Simulation summary

According to r²SCAN+rVV10, the reaction Si-O + HCl → Si-Cl + H-O of one molecule with one Si-O bond in low-density non-crystalline SiO2 (one 1.62 Å bond taken as typical, in a 129° Si–O–Si linkage with 4 O on the attacked Si and 2 Si on the leaving-group O, once the product has formed) (remark: the glass is a bond-switching model) has a separation between the Si under attack and the departing O of 2.86 Å, a d(Si–Cl) between the attacked atom and the Cl from the molecule of 2.05 Å, a distance between the Cl of the molecule and the transferred H of 2.41 Å and an interatomic distance between the departing O and the migrating H of 0.97 Å.
At the r²SCAN+rVV10 level, the reaction Si-O + NH3 → Si-NH2 + H-O of one molecule with one Si-O bond in vitreous CaMgSi2O6 (product end of the path, representative 1.68 Å Si–O bond, Si with 4 O, departing O with 2 Si and 1 Ca at 89° and 124° to the bond) (remark: a learned potential made the glass; other bonds change too) shows a separation between the Si under attack and the departing O of 3.37 Å, a d(Si–N) between the attacked atom and the N from the molecule of 1.77 Å, a distance between the N of the molecule and the transferred H of 2.40 Å and an interatomic distance between the departing O and the migrating H of 0.97 Å.
According to r²SCAN+rVV10, the reaction Si-O + CH3OH → Si-OCH3 + H-O of one molecule with one Si-O bond in amorphous SiO2 with one OH group to six Si (modelled as Si36O75H6) (at one 1.61 Å bond picked as typical, with the attacked Si bonded to 4 O, and the leaving O to 2 Si at an angle of 156° to the bond, with the molecule beside it, before it reacts) (remark: the glass is a bond-switching model) has a separation between the Si under attack and the departing O of 1.61 Å, a d(Si–O) between the attacked atom and the O from the molecule of 4.58 Å, a distance between the O of the molecule and the transferred H of 0.97 Å and an interatomic distance between the departing O and the migrating H of 5.19 Å.
At the r²SCAN+rVV10 level, the reaction Si-O + NH3 → Si-NH2 + H-O of one molecule with one Si-O bond in vitreous Hf2Si2O5N2 (at one 1.59 Å bond picked for a low transition state, with the attacked Si bonded to 3 O and 1 N, and the leaving O to 1 Si and 1 Hf at an angle of 132° to the bond, in the product) (remark: a learned potential made the glass; other bonds change too) shows a separation between the Si under attack and the departing O of 2.79 Å, a d(Si–N) between the attacked atom and the N from the molecule of 1.83 Å, a distance between the N of the molecule and the transferred H of 2.70 Å and an interatomic distance between the departing O and the migrating H of 0.97 Å.
According to r²SCAN+rVV10, the reaction Si-O + H2 → Si-H + H-O of one molecule with one Si-O bond in vitreous Al2SiO5 (at one 1.61 Å bond picked for a low product, with the attacked Si bonded to 4 O, and the leaving O to 1 Si and 1 Al at an angle of 113° to the bond, with the molecule beside it, before it reacts) (remark: a learned potential made the glass; other bonds change too) has a separation between the Si under attack and the departing O of 1.61 Å, a distance of the molecule's attacking hydrogen atom from the attacked silicon atom of 3.87 Å, a r(attacking H···transferred H) of 0.76 Å and an interatomic distance between the departing O and the migrating H of 2.28 Å.
At the r²SCAN+rVV10 level, the reaction Si-O + H2 → Si-H + H-O of one molecule with one Si-O bond in vitreous Si4O5N2 (product of attack on Si bonded to 2 O and 2 N at one representative 1.65 Å bond, displacing O bonded to 2 Si at 139° to that bond) (remark: a learned potential made the glass) shows a separation between the Si under attack and the departing O of 2.94 Å, a distance of the molecule's attacking hydrogen atom from the attacked silicon atom of 1.43 Å, a r(attacking H···transferred H) of 1.94 Å and an interatomic distance between the departing O and the migrating H of 0.97 Å.